Calculations on Sr2Ca3Ga5Si5 (space group P-6m2) with DFT-r2SCAN yield a minimum Ga–Si interatomic distance of 2.39 Å, a minimum Ca–Ga interatomic distance of 3.06 Å and a minimum Sr–Si interatomic distance of 3.25 Å.

Calculations on In3 Pt1 Sr1 (space group Pnma, No. 62) with DFT-r2SCAN yield a minimum Pt–In interatomic distance of 2.69 Å and a minimum Sr–In interatomic distance of 3.35 Å.

With DFT-r2SCAN, we obtain for H7 Mo1 Rb3 (space group Fmm2, No. 42) a minimum Mo–H interatomic distance of 1.77 Å and a minimum Rb–H interatomic distance of 2.74 Å.

Calculations on Al1 F4 In1 (space group C2/m, No. 12) with r2SCAN+rVV10 yield a minimum Al–F interatomic distance of 1.77 Å and a minimum In–F interatomic distance of 2.48 Å.

With DFT-r2SCAN, we obtain for Mn1 Si1 V6 (space group Pm3̄, No. 200) a first-neighbor distance r(V–V) of 2.31 Å, a minimum V–Mn interatomic distance of 2.61 Å and a minimum V–Si interatomic distance of 2.62 Å.

With DFT-r2SCAN, we obtain for Hf2 Mo1 Ru1 (space group P4/mmm, No. 123) a minimum Hf–Ru interatomic distance of 2.81 Å and a minimum Hf–Mo interatomic distance of 2.85 Å.

With DFT-r2SCAN, we obtain for Cu1 In1 Rh2 (space group P4/mmm, No. 123) a minimum Rh–Cu interatomic distance of 2.60 Å and a minimum Rh–In interatomic distance of 2.74 Å.

With DFT-r2SCAN, we obtain for B2 Ca3 Ir7 (space group R3̄m, No. 166) a minimum Ir–B interatomic distance of 2.16 Å, a first-neighbor distance r(Ir–Ir) of 2.68 Å and a minimum Ca–Ir interatomic distance of 3.11 Å.

With r2SCAN+U, we obtain for Cs2 F12 Nb1 V3 (space group R3̄m, No. 166) a minimum Nb–F interatomic distance of 2.03 Å, a minimum V–F interatomic distance of 2.03 Å and a minimum Cs–F interatomic distance of 3.13 Å.

Calculations on Ba3 Ge1 Se4 (space group Pmn2₁, No. 31) with r2SCAN+rVV10 yield a minimum Ge–Se interatomic distance of 2.52 Å and a minimum Ba–Se interatomic distance of 3.25 Å.

Calculations on Eu2BiInO7 (space group Imma) with DFT-r2SCAN yield a minimum Bi–O interatomic distance of 2.08 Å, a minimum In–O interatomic distance of 2.15 Å and a minimum Eu–O interatomic distance of 2.27 Å.

With DFT-r2SCAN, we obtain for Y5Pd2 (space group C2/c) a minimum Y–Pd interatomic distance of 2.83 Å.

Calculations on Cu2 Ir3 Y1 (space group P6/mmm, No. 191) with DFT-r2SCAN yield a minimum Ir–Cu interatomic distance of 2.53 Å and a minimum Y–Cu interatomic distance of 3.03 Å.

With DFT-r2SCAN, we obtain for B1 Li3 N2 (space group I4₁/amd, No. 141) a minimum B–N interatomic distance of 1.34 Å and a minimum Li–N interatomic distance of 1.97 Å.

With DFT-r2SCAN, we obtain for Ga1 V2 Zn1 (space group P4/mmm, No. 123) a first-neighbor distance r(V–V) of 2.65 Å and a minimum Zn–Ga interatomic distance of 2.65 Å.

Calculations on Pd7Cu4Zn (space group P-3m1) with DFT-r2SCAN yield a first-neighbor distance r(Cu–Cu) of 2.48 Å, a minimum Pd–Zn interatomic distance of 2.49 Å and a minimum Pd–Cu interatomic distance of 2.54 Å.